DFT results

compound, case, functional, remark, result
"(0001) face of hexagonal-phase La2O3 after hydroxylation, with OH at an areal density of 10.0 nm⁻²", "C atom (in C4H12HfN2; bonded to 3 H and N; one of 4 alike) of the adsorbed product of the step O-H* + O-Hf(NMe2)3* → (O)2Hf(NMe2)2* + HNMe2 (earlier: Hf(NMe2)4 binds at O-H and loses NMe2 as HNMe2), adsorption density 0.83 nm⁻²", r2SCAN on r2SCAN+rVV10 geometries, "one of several forms of this termination; the surface is metastable, as it has a lower form; the product may have lower forms", Bader charge on C in the ground state 0.47 e; spread of initial-state C 1s binding-energy shifts over like sites (maximum minus minimum) 0.18 eV
amorphous InGaZnO4 of low density (5.24 g/cm³), "O atom (bonded to 1 In and 2 Ga; 3.73 Å from the defect) at an O vacancy holding one H (charge -1; as H on metal; the missing O was bonded to 1 In and 2 Zn; nearest metals In at 1.7 Å, Zn at 1.8 Å, Zn at 1.9 Å, Zn at 2.5 Å and Zn at 3.2 Å)", HSE06 on r2SCAN geometries, "such values missed their lab check; a learned potential made the glass; metals trap two of the electrons, and in HSE06 such forms are almost never as stable as charge +1", ¹⁷O quadrupolar coupling constant C_Q -5.20 MHz